DFT results

ordered Ba0.5Sr0.5Cu2 [No. 71]; SG4; DOS near E_F (about ±0.2 eV) 0.408 states/eV per atom
Ca2MgSi3 [R-3m]; BLYP; DOS near E_F (about ±0.2 eV) 0.314 states/eV per atom
Au1 Cu1 Rh1 Y1 [No. 47]; rev-vdW-DF2; DOS near E_F (about ±0.2 eV) 0.133 states/eV per atom
Ag2CuSbTe4 [I-42m]; WC; DOS near E_F (about ±0.2 eV) 0.447 states/eV per atom
Pt1 Ru1 [No. 221], on the lattice of RuAl; GW (G0W0 from PBEsol); DOS near E_F (about ±0.2 eV) 1.220 states/eV per atom; average v_F 4.336 10⁵ m/s
TiNbZn [Imm2]; r2SCAN meta-GGA; DOS near E_F (about ±0.2 eV) 0.609 states/eV per atom; average v_F 3.678 10⁵ m/s; direction-averaged Drude plasma frequency 3.890 eV; direction-averaged ρλ 13.59 10⁻¹⁶ Ω m²
CaZnAgGa [F-43m]; MS2; DOS near E_F (about ±0.2 eV) 0.393 states/eV per atom; average v_F 7.982 10⁵ m/s
TiCrNiAl [F-43m], +2.4% uniaxial strain along [001]; AM05+SOC; DOS near E_F (about ±0.2 eV) 1.820 states/eV per atom; highest spin moment of any atom 1.756 μB; maximum absolute m_orb over all atomic sites 0.018 μB
Co2 V1 Zn1 [No. 123], +4.5% shear strain between [110] and [001]; DFT (PBEsol); DOS near E_F (about ±0.2 eV) 1.197 states/eV per atom; average v_F 1.642 10⁵ m/s; energy relative to the unstrained structure 6.328 meV/atom; shear stress 4.068 GPa
SrPd2In5 [C2/m], on the lattice of SrCu2In5; DFT (PBEsol); DOS near E_F (about ±0.2 eV) 0.314 states/eV per atom
In2 Mg1 Sr3 [No. 123]; r2SCAN meta-GGA; DOS near E_F (about ±0.2 eV) 0.605 states/eV per atom; direction-averaged Drude plasma frequency 4.602 eV; free-carrier plasma energy in the ab plane 4.746 eV; Drude ħω_p (c-axis component) 4.299 eV; direction-averaged ρλ 16.38 10⁻¹⁶ Ω m²; resistivity–mean free path product in the basal plane 15.86 10⁻¹⁶ Ω m²
Al3 Cu1 Ni1 Y3 Zn1 [No. 174]; HSE06 hybrid DFT; DOS near E_F (about ±0.2 eV) 0.528 states/eV per atom